DFT results

Calculations on an O atom (bonded to 2 Ga; 3.58 Å from the defect) at an O vacancy (charge +2; the missing O was bonded to 2 In and 1 Ga; nearest metals In at 2.2 Å, In at 2.3 Å, Ga at 2.8 Å, Ga at 3.3 Å and Ga at 3.5 Å) in amorphous In-Ga-O with In:Ga = 1:2 with LAK on r2SCAN geometries (remark: such values missed their lab check; a learned potential made the glass; includes a lasting rearrangement of the glass) yield a ¹⁷O quadrupolar coupling constant C_Q of 4.63 MHz.

Calculations on an O atom (bonded to 2 Hf at 2.01 to 2.02 Å and 1 Ti at 2.11 Å; 2.9 Å from the defect's centre; 2.1 Å into the monoclinic HfO2(001) from the electrode's outer plane) at interstitial B (0.6 Å outside the electrode's outer plane) in a stack of Ti3AlC(001)/monoclinic HfO2(001)/Ti3AlC(001) with r2SCAN ΔSCF (remark: atoms' shifts narrowly missed their lab check; one small model of the interface; the stack's own moments are left out; the oxide's binding energies are probably too high) yield an O 1s BE (vs. E_F, calibrated to one measured line) of 530.68 eV.

With r2SCAN ΔSCF on r2SCAN+rVV10 geometries, we obtain for a surface Al atom (bonded to 8 Al, and to Co of the adsorbate; 0.1 Å below the adsorbate-free surface's top heavy atom; one of 2 alike) beside the adsorbed product of the step CoCp2 → Co(C5H5)* + C5H5* on bare (111)-oriented aluminum surface (θ = 0.91 nm⁻²) (remark: its lab check passed, but had no case like this; the product may have lower forms) an Al 2p3/2 binding energy (referenced to the Fermi level, calibrated to one measured line) of 72.27 eV, a ΔBE(Al 2p3/2) vs. the substrate peak of -0.38 eV, an initial-state contribution to the substrate-referenced aluminum 2p3/2 binding-energy shift of -0.45 eV and a final-state component of the Al 2p3/2 CLS (referenced to the substrate line) of 0.07 eV.

With r2SCAN meta-GGA, we obtain for an O atom (bonded to 2 Ga and 1 Zn at 1.84 to 1.89 Å) in amorphous Ga-Zn-O with Ga:Zn = 1:2 (quenched structure 4, no defects) (remark: such values missed their lab check; a learned potential made the glass) a ¹⁷O quadrupolar coupling constant C_Q of 4.97 MHz and an asymmetry η_Q of the quadrupole coupling tensor of 0.55.

With harmonic transition-state theory on optB88-vdW//rev-vdW-DF2, we obtain for the reaction Zr(CH3)2Cp2* → Zr(CH2)(CH3)Cp2* + H* on Al-terminated D023-ZrAl3(110) (remark: the same calculation in rev-vdW-DF2 missed its lab check on barriers; the barrier may be too low, as DFT didn't follow the whole path) a log10 of the forward rate constant in s⁻¹ at 200 °C of 4.2, a log10 of the forward rate constant in s⁻¹ at 300 °C of 5.8, a log10 of the forward rate constant in s⁻¹ at 400 °C of 6.8, a common logarithm of the rate constant of the back reaction in s⁻¹ per site, at 300 °C and unit coverages of -1.0 and a log10 of the reaction probability per gas-surface collision at 300 °C of -5.7.

Calculations on the reaction Al(C2H5)3* + CuI* → Al(C2H5)3I* + Cu* on Al/Cu-terminated θ-CuAl2(101) with rev-vdW-DF2 (remark: this method missed its lab check; only an estimate, as no saddle converged) yield a transition-state energy relative to the separately adsorbed reactants of 1.18 eV.

With r2SCAN ΔSCF, we obtain for an O atom (neighbours Ga at 1.87 Å (which has 4 O), Ga at 1.93 Å (4 O), Ga at 1.94 Å (5 O); 2.69 Å from the defect) at an O vacancy (charge +2; the missing O was bonded to 1 In, 2 Ga and 1 Zn; nearest metals Zn at 2.2 Å, Ga at 2.3 Å, Ga at 2.3 Å, In at 2.5 Å and Ga at 3.3 Å) in a-InGaZnO (In:Ga:Zn = 2:3:1) (remark: not checked against measurements; a learned potential made the glass; includes a lasting rearrangement of the glass; without the cell's charged background, about 0.2 eV higher per unit of positive charge) an O 1s XPS binding energy shift vs. the mean over O atoms in the defect-free film of 0.88 eV.

With optB88-vdW//rev-vdW-DF2, we obtain for AlH(CH3) adsorbed on Al-terminated RuAl(100) precovered with 2.5 Me-amd per nm² (1.61 nm² cell, Me-amd: N,N'-dimethylacetamidinate) (remark: the same calculation in rev-vdW-DF2 missed its lab check on clean surfaces) an E_f relative to Al(s) and CH4(g) of -0.06 eV.

Calculations on scission of the Sn-O bond of Sn(OH)3-OGa(OH)2(H2O) by HCl in aqueous medium, with Sn(OH)3-OGa(OH)2(H2O) a cluster model of an oxide of In, Ga, Zn or Sn such as IGZO or ITO (route starting with metal binding of the new group, in 1 M pre-associated etchant with 3 extra explicit solvent waters) with ωB97M-V/C-PCM//B3LYP-D4 (remark: this method missed its lab check; the metal has fewer neighbors than in many solids, so may react far more easily than its film; the metal may hold too few waters; ωB97M-V's barriers on metals are below measured ones; forms with a further bridge, which can be much lower, were left out) yield a log10 of the pseudo-first-order Eyring rate constant per bond in s⁻¹ at 25 °C and 1 mol/L preassociated etchant of 3.2.

Calculations on a single W adatom at a close-packed step of V(110) with transition-state theory on PBEsol (remark: the same calculation in r2SCAN+rVV10 missed its lab check on barriers; the adatom is metastable, as it's lower once it enters or rearranges the surface) yield a hopping rate per path along the step edge, at its foot, at 25 °C of 5.5e+06 s⁻¹, a hopping rate per path along the step edge, at its foot, at 100 °C of 7e+07 s⁻¹, a hopping rate per path along the step edge, at its foot, at 250 °C of 1.3e+09 s⁻¹ and a hopping rate per path along the step edge, at its foot, at 400 °C of 6.3e+09 s⁻¹.

With rev-vdW-DF2 on r2SCAN+rVV10 geometries, we obtain for one fluorine atom on free-standing monolayer hexagonal BN with a 21.8° tilt boundary made of pentagons and heptagons, with N–N bonds (at the permeation transition state, relaxed defect with two inequivalent sides, one labeled upper) (remark: bonds of the sheet break open) a net spin magnetic moment μ_s of 1 μB.

With r2SCAN on HSE06 geometries, we obtain for Si on Al's site next to interstitial H in θ-Al2O3 (space group C2/m) (charge +1, spin 1/2, on the Al site with 4 O at a mean 1.77 Å, about C1 symmetry, nucleus: O with 3 Al at 1.76 to 1.86 Å, 2.27 Å from the atom with the most spin) (remark: this charge is never the stable one) a ¹⁷O quadrupole coupling constant of 2.84 MHz and a Voronoi spin population of the atom of 0.031 electrons.